{"compound": "t-HfO2 (100) slab in vacuum (P42/nmc, 8 cation layers)", "system": "indexed with a = 3.6 Å, b = 3.6 Å, c = 5.2 Å, 3 × (O → 2 F) per 37 Å² surface cell on each side", "method": "LDA on r2SCAN+rVV10 geometries", "remark": "not checked against measurements; it may have no barrier to the lower form; rough, as the bare film leaves this phase; only metastable", "substitution energy per O replaced with 2 F, relative to the clean slab, with HF as reactant and H2O as by-product (negative if exothermic) [eV]": -1.765}